1. MgHgS2 (#8), electrons as charge carriers: HSE06+SOC thermoelectric power (TEP) at 900 K with doping of 1e+18 per cubic centimetre -442 μV/K, thermoelectric power (TEP) at 900 K with doping of 1e+19 per cubic centimetre -249 μV/K, thermoelectric power (TEP) at 900 K with doping of 1e+20 per cubic centimetre -95 μV/K